a mean-field microkinetic model on optB88-vdW//rev-vdW-DF2 (worse than guessing on published processes) predicts that molybdenum thermal ALD on the Mo(111) surface by alternating MoOCl4 and Si2H6 pulses (doses: 10 Pa for 2 s then 100 Pa for 10 s, with 5 s purges) (remark: this model missed its lab check; some by-products' volatility is assumed; self-limited growth, with solid MoSi2 favoured; the cycles swing, perhaps falsely, and their mean is taken) has a net GPC (Mo, 200 °C) of 0.33 atoms/nm².
a mean-field microkinetic model on optB88-vdW//rev-vdW-DF2 (worse than guessing on published processes) gives a thermal MoF6–SiHCl3–H2 ABC ALD cycle for MoSi2 on the Mo/Si-terminated (110) face of tetragonal MoSi2 (doses: 10 Pa for 2 s then 100 Pa for 10 s then 100 Pa for 10 s, with 5 s purges) (remark: this model missed its lab check; some by-products' volatility is assumed; saturation is unsure, as dense layers rebuild the surface; self-limited growth; the amount may depend on the film's assumed reach) a net GPC (Mo, 400 °C) of 8.3 atoms/nm² and a net GPC (Si, 400 °C) of 17 atoms/nm².
a mean-field microkinetic model on optB88-vdW//rev-vdW-DF2 (worse than guessing on published processes) gives thermal ALD of Mo5Si3 on Si-terminated Mo5Si3(110) from MoCl5, then SiH4, then H2 (doses: 10 Pa for 2 s then 100 Pa for 10 s then 100 Pa for 10 s, with 5 s purges) (remark: this model missed its lab check; some by-products' volatility is assumed; no growth of Mo5Si3; that may be false, as this functional puts deposition too far uphill) a net GPC (Mo, 100 °C) of 0.00 atoms/nm² and a net GPC (Si, 100 °C) of 0.00 atoms/nm².